{"compound": "OH-covered amorphous SiO2 (4.1 nm⁻²)", "system": "etch step (*O)SiF3 + HF(g) + NH3(g) → *OH + NH3(g) + SiF4(g) (HF breaking the last Si-O back bond, with NH3 as the proton's relay; once the site has reacted with 1 HF), starting geometry around one Si atom: Si-F bonds of 1.56, 1.57 and 1.57 Å, Si-O bond of 1.59 Å, in a cell of 1.45 nm²", "method": "r2SCAN+rVV10", "remark": "a proton is already shared or passed in the adsorbed state; one patch of a glass that a learned potential made; one site of one small amorphous model; the surface is metastable, as it has a lower form", "zero-point energy correction to the co-adsorption energy of the reactant pair before reaction [eV]": 0.19}
{"compound": "amorphous Si3N4 with 4.3 F and 4.3 NH per nm²", "system": "etch step (*N)2(*NH)SiF + HF(g) + H2O(g) → (*N)2SiF2···*NH2 + H2O(g) (HF adding across the Si-N back bond (to *NH), with H2O as the proton's relay), at the Si that starts bonded to F at 1.59, N at 1.69, N at 1.80 and N at 1.84 Å, 1.16 nm² cell", "method": "r2SCAN+rVV10", "remark": "one patch of a glass that a learned potential made; one site of one small amorphous model; the surface is metastable, as it has a lower form", "zero-point contribution to the pre-reaction co-adsorption energy of the two molecules [eV]": 0.20}
{"compound": "hydroxylated bixbyite In2O3(111) with 3.4 bridging OH per nm²", "system": "etch step *In + *OH + HCl(g) + H2O(g) → *In-Cl + H2O(g) + H2O(g) (HCl turning OH into H2O, with H2O as the proton's relay), 1.78 nm² surface cell", "method": "r2SCAN+rVV10", "zero-point contribution to the pre-reaction co-adsorption energy of the two molecules [eV]": 0.17, "zero-point contribution to ΔE_rxn from separated reactants to separated products [eV]": 0.07}